1. second transition state in the aqueous cleavage of the Si-N bond of Si(NHSiH3)(NH2)2-NH2 (a cluster model of silicon nitride) by acid hydrolysis with H3O⁺, 3 further explicit waters, etchant at 1 mol/L, associative path; at this point: H transfer: ωB97M-V/SMD//B3LYP-D4 Wiberg bond order between the central Si and the leaving N 0.41, partial charge on the central Si from IAO population analysis 1.72 e, leaving N atom charge (IAO) -0.77 e
2. first TS in the Si-N bond-breaking reaction of OH⁻(aq) with the SiCN model cluster Si(NH<sub>2</sub>)<sub>3</sub>-NHSi(CH<sub>3</sub>)<sub>3</sub>, 3 further explicit waters, etchant at 1 mol/L, associative path; at this point: Si-O forms: ωB97M-V/SMD//B3LYP-D4 Wiberg bond order between the central Si and the leaving N 0.73, partial charge on the central Si from IAO population analysis 1.69 e, leaving N atom charge (IAO) -1.15 e, Wiberg bond index (WBI) for the incipient Si–O bond 0.21
3. the third transition state in the aqueous cleavage of the Si-N bond of Si(NHSiH3)(OSiH3)(OH)-NHSiH3 (a cluster model of silicon oxynitride) by water (helped by H3PO4), 3 further explicit waters, etchant at 1 mol/L, associative path; at this point: Si-N breaks: ωB97M-V/SMD//B3LYP-D4 Wiberg bond order between the central Si and the leaving N 0.24, partial charge on the central Si from IAO population analysis 1.82 e, leaving N atom charge (IAO) -0.96 e
4. transition state 2 of the aqueous Si(NH<sub>2</sub>)<sub>2</sub>(OH)-NHSiH<sub>3</sub> + HF reaction (Si-N cleavage, silicon nitride cluster model), 3 further explicit waters, etchant at 1 mol/L, associative path; at this point: H transfer: ωB97M-V/SMD//B3LYP-D4 Wiberg bond order between the central Si and the leaving N 0.76, partial charge on the central Si from IAO population analysis 1.76 e, leaving N atom charge (IAO) -1.18 e
5. the third intermediate in the aqueous cleavage of the Si-N bond of Si(NH2)2F-NHSiH3 (a cluster model of silicon nitride) by water (helped by ethylenediamine), 3 further explicit waters, etchant at 1 mol/L, associative path; at this point: adduct: ωB97M-V/SMD//B3LYP-D4 Wiberg bond order between the central Si and the leaving N 0.41, partial charge on the central Si from IAO population analysis 1.81 e, leaving N atom charge (IAO) -0.96 e, WBI(Si–O, new bond) 0.69
6. first transition state (TS1) for breaking the Si-N bond of the Si3N4 model cluster Si(NH<sub>2</sub>)<sub>3</sub>-NHSi(NH<sub>2</sub>)<sub>3</sub> with H<sub>3</sub>PO<sub>4</sub> in water, 3 further explicit waters, etchant at 1 mol/L, associative path; at this point: Si-O forms: ωB97M-V/SMD//B3LYP-D4 Wiberg bond order between the central Si and the leaving N 0.79, partial charge on the central Si from IAO population analysis 1.76 e, leaving N atom charge (IAO) -1.18 e, Wiberg bond index (WBI) for the incipient Si–O bond 0.11
7. fifth transition state in the aqueous cleavage of the Si-N bond of Si(NH2)2F-NHSiH3 (a cluster model of silicon nitride) by H3PO4, 3 further explicit waters, etchant at 1 mol/L, associative path; at this point: Si-N breaks: ωB97M-V/SMD//B3LYP-D4 Wiberg bond order between the central Si and the leaving N 0.04, partial charge on the central Si from IAO population analysis 1.90 e, leaving N atom charge (IAO) -1.02 e
8. intermediate in the aqueous cleavage of the Si-N bond of Si(OSiH3)3-NHSiH3 (a cluster model of silicon oxynitride) by acid hydrolysis with H3O⁺, 3 further explicit waters, etchant at 1 mol/L, associative path; at this point: adduct: ωB97M-V/SMD//B3LYP-D4 Wiberg bond order between the central Si and the leaving N 0.43, partial charge on the central Si from IAO population analysis 1.87 e, leaving N atom charge (IAO) -0.93 e
9. second intermediate that forms as water, with the help of H<sub>3</sub>PO<sub>4</sub>, splits the Si–N bond of the silicon nitride model cluster SiF<sub>3</sub>-NHSiH<sub>3</sub> in aqueous solution, 3 further explicit waters, etchant at 1 mol/L, associative path; at this point: adduct: ωB97M-V/SMD//B3LYP-D4 Wiberg bond order between the central Si and the leaving N 0.47, partial charge on the central Si from IAO population analysis 2.02 e, leaving N atom charge (IAO) -0.95 e, WBI(Si–O, new bond) 0.64
10. SiF<sub>3</sub>–NHSiH<sub>3</sub> in aqueous solution, dash indicates the target bond, before onset of attack: ωB97M-V/SMD//B3LYP-D4 Wiberg bond order between the central Si and the leaving N 0.86, partial charge on the central Si from IAO population analysis 2.09 e, leaving N atom charge (IAO) -1.22 e, HOMO energy -10.574 eV, LUMO energy (may be a diffuse state) 0.729 eV
11. the first intermediate in the aqueous cleavage of the Si-N bond of Si(OH)3-N(SiH3)2 (a cluster model of silicon nitride) by HF with H3PO4, 3 further explicit waters, etchant at 1 mol/L, its parts already together, associative path; at this point: adduct: ωB97M-V/SMD//B3LYP-D4 Wiberg bond order between the central Si and the leaving N 0.73, partial charge on the central Si from IAO population analysis 1.86 e, leaving N atom charge (IAO) -1.32 e, WBI(Si–F, new bond) 0.47
12. third transition state in the aqueous cleavage of the Si-N bond of Si(NH2)3-NH2 (a cluster model of silicon nitride) by water (helped by H2PO4⁻), 3 further explicit waters, etchant at 1 mol/L, associative path; at this point: Si-O forms: ωB97M-V/SMD//B3LYP-D4 Wiberg bond order between the central Si and the leaving N 0.45, partial charge on the central Si from IAO population analysis 1.71 e, leaving N atom charge (IAO) -0.76 e, Wiberg bond index (WBI) for the incipient Si–O bond 0.23